Simulation summary

compound	space group	theory	density ρ [g/cm³]	mean NN distance [Å]	lattice parameter a [Å]	b lattice parameter [Å]	c lattice constant [Å]	mean S–neighbor distance (6 nearest neighbors) [Å]
Mg3ZnSeS3	Amm2	GGA-PBEsol	3.678	2.561	3.696	7.388	10.36	2.594